First-principles data

| compound | symmetry | system | functional | result |
|---|---|---|---|---|
| C$_{2}$SiTi | R3m | cell parameters taken from NbSiC$_{2}$ | SCAN | calculated electronic band gap 1.42 eV |
| ordered NbWS$_{0.5}$Se$_{3.5}$ | Pm | +2% (001) biaxial strain | GGA-PBE | calculated electronic band gap 0.00 eV |
| AsGa$_{4}$N$_{2}$P | I$\bar{4}$2m | +1% (110) biaxial strain | r²SCAN | strain energy per atom 2.403 meV/atom; mean in-plane stress σ$_{∥}$ (positive = tensile) 2.431 GPa |
| ordered Sn$_{0.5}$Si$_{0.5}$O$_{2}$ | F$\bar{4}$3m | - | HSE03 | calculated electronic band gap 4.54 eV |